At the rev-vdW-DF2 level, CH2NH* → CH2N* + H* on the Sc/Si-terminated ScSi(010) surface (lattice constants c < a < b) shows a r(N···H) of the scissile bond in the transition structure of 1.55 Å, a magnitude of the TS imaginary frequency with the slab atoms held fixed of 992 cm⁻¹, a q_Bader(ads) at the TS of -1.22 e and a ΔZPE‡ (forward) of -0.16 eV. At the RPBE//r²SCAN+rVV10 level, the reaction Ga-O-H* + SiH3(NiPr2) → Ga-O-SiH3* + HNiPr2 (next cycle's ligand exchange; following O-H* + GaMe3 → O-GaMe2* + CH4 and then O-GaMe2* + H2O → O-GaMe(OH)* + CH4 and then O-GaMe(OH)* + H2O → O-Ga(OH)2* + CH4; the grafted Ga is bonded to one O and one OH of the surface) on α-cristobalite SiO2(101) with 4.9 single silanols per nm² (1.63 nm² cell) (remark: r2SCAN+rVV10 missed its lab check on barriers; a barrierless path may exist; the reference surface relaxed to a lower form; the starting fragment isn't quite the equation's) shows a forward barrier relative to an intermediate of 0.49 eV, a TS energy relative to isolated reactants of 0.62 eV, an activation barrier for the reverse reaction, starting from the adsorbed products of 0.89 eV and a largest energy rise from any state to any later state along the reaction coordinate, including product desorption of 0.62 eV. According to PBEsol ΔSCF on r²SCAN+rVV10 geometries, a Si atom (in Cl2HSi; bonded to H and 2 Cl, and to N of the surface) of reacted SiHCl3 (split into Cl2HSi (on Ga and N) and Cl (on Ga)) on pristine GaN(10-10) (coverage 1.01 per nm²) (remark: its lab check passed, but had no case like this; other products may be lower) has a Si 2p3/2 core ionization energy (relative to the vacuum level of the surface with no adsorbate, calibrated using one experimental peak) of 107.38 eV. According to RPBE//rev-vdW-DF2, the reaction Hf(NH2)CpCl* → HfCp(NH)Cl* + H* on Hf/N-terminated HfN(100) (remark: this method puts whole depositions too far uphill) has a ΔE_rxn (species adsorbed separately) of -0.48 eV. At the DFT (r2SCAN) level, Ga on Zn's site next to a vacancy of Zn in InGaZnO4 [P2/m] (with its cations ordered, net spin 1 μB at charge +2 and 0 μB at charge +1) (remark: one charge is never the lowest (negative U); this method missed its lab check) shows a (2+/+) CTL above the VBM of 0.08 eV and a (2+/+) CTL below the CBM of 1.72 eV. At the RPBE//rev-vdW-DF2 level, the reaction N2H4* → NH2NH* + H* on Ru(10-15) precovered with 5.9 C2H5 per nm² (1.35 nm² cell) (remark: the layer has a lower arrangement that the search missed; the barrier may be too high, as the path starts above the reactants' lowest state; the search may have missed a lower arrangement of the layer; any barrier to entering the layer is left out) shows an ETS − E(gas-phase reactant) of 1.36 eV. According to DFT (r2SCAN), near-interface oxygen vacancy in a-La2O3/a-SiO2 (4.6 Å into the amorphous SiO2 from interface 2, at a site bonded to 2 Si) (remark: one site in one model; shallow levels aren't counted; the defect moves or rebonds away from this site) has a stable defect charge at EF − EV = 0, with EV that of a-La2O3 of 2 e and a thermodynamically stable charge state for EF at the a-La2O3 CBM of 0.00 e. According to CCSD(T)//ωB97X-D3(BJ), the gas-phase ion-pair formation e⁻ + Si(NH2)(NMe2)2 → Si(NMe2)2⁺ + NH2⁻ + e⁻ (remark: not checked against measurements) has a thermochemical reaction threshold ΔE(0 K) of 9.25 eV. At the DFT (PBEsol) level, Co [P6_3/mmc, hexagonal] (in tension along [2-1-13], other stresses relaxed) shows a minimum phonon frequency over q-points commensurate with a small supercell at a tensile strain of 7.5% (excluding acoustic modes at Γ, imaginary given as negative) of 1.92 THz. According to HSE06 ΔSCF on r²SCAN+rVV10 geometries, an N atom (bonded to 2 C and Si, and to Hf of the surface) of intact adsorbed SiH2(NMe2)2 on OH-terminated amorphous HfO2 (6.7 OH nm⁻²) (coverage 0.84 per nm²) (remark: not checked against measurements; one small patch, and a learned potential made the glass) has a core-level N 1s binding-energy shift (relative to N bonded to 2 C and Si in gaseous SiH2(NMe2)2) of -0.42 eV. According to r²SCAN+rVV10, the reaction P-O + H2S → P-SH + H-O of one molecule with one P-O bond in P-doped silica glass (PSG, atomic P/Si = 1/8, Si32P4O74 supercell) (at one 1.59 Å bond picked for a low transition state and for a low product, with the attacked P bonded to 4 O, and the leaving O to 1 P and 1 Si at an angle of 136° to the bond) (remark: this method missed its lab check on reaction energies; the glass is a bond-switching model) has a ΔrE relative to the infinitely separated molecule and glass, negative if exoergic of -0.16 eV. At the ωB97M-V/SMD//B3LYP-D4 with no outer waters level, [B(C2H4NO2)(C2H5NO2)(OH)2] in water (tetrahedral, singlet, ligand bound by 1 amine N and 1 carboxyl O, protonated at amine N; ligand, in any protonation state: glycinate) shows a B–O(carboxyl) Wiberg bond index of 0.62, a Wiberg bond order of the B–N(amine) bond of 0.61, a lowest B–OH Wiberg bond index of 0.89 and a largest B–O(hydroxo) Wiberg bond index of 0.90. According to PBEsol ΔSCF on r²SCAN+rVV10 geometries, a surface O atom (bonded to 2 Ti, and to Si of the adsorbate; 0.2 Å above the adsorbate-free surface's top heavy atom) beside the adsorbed product of the step Si2Cl6 → SiCl3* + SiCl3* (SiCl3 = trichlorosilyl) on bare rutile TiO2(110) (coverage 0.87 per nm²) (remark: its lab check passed, but had no case like this; the product may have lower forms) has an O 1s core ionization energy (relative to the vacuum level of the surface with no adsorbate, calibrated using one experimental peak) of 536.93 eV and an EB(O 1s) − EB(substrate O 1s) of 0.81 eV. At the rev-vdW-DF2 with HSE06 band edges level, interstitial O in rock-salt PbSe [Fm-3m, cubic] (with the pure elements as reservoirs) (remark: a lower state may be missing; not checked against measurements) shows a formation energy for EF in the middle of the band gap of -0.69 eV and a stable charge state q at midgap EF of -2 e. At the r²SCAN with semicore states level, an O atom (bonded to 1 Ga and 3 Zn at 1.94 to 2.05 Å) in amorphous phase of In-Ga-Zn-O with 2:1:3 cation stoichiometry (defect-free, quenched sample 5) (remark: such values missed their lab check; a learned potential made the glass) shows a C_Q(¹⁷O) of -2.23 MHz. At the r²SCAN+rVV10 level, the reaction AsH3(g) → AsH2* + H* (dissociative adsorption) at the two atoms of one dimer (bare As and bare As) on clean AlAs(001)-c(4×4)β (the dimer is the middle one of its block, 1.28 nm² cell) shows a dTS(As-As) for the new bond of 2.93 Å, a saddle-point distance R(H···As) of the bond formed in the reaction of 1.55 Å, a TS bond length of the scissile As-H bond of 2.35 Å and an imaginary wavenumber of the transition state (lower limit) of 529 cm⁻¹.